{"formula": "O₂* → 2 O* on C₂H₅-precovered Ru(0001) (5.9 C₂H₅/nm²)", "case": "1.02 nm² of surface per periodic cell", "xc": "RPBE//rev-vdW-DF2", "remark": "not checked against measurements; an adsorbed state may be short-lived", "energy of reaction with all species adsorbed separately [eV]": -3.84}